{"compound": "silver beryllium tin sulfide (Ag2BeSnS4)", "space_group": "I-42m", "method": "r2SCAN+rVV10", "bulk modulus K [GPa]": 70}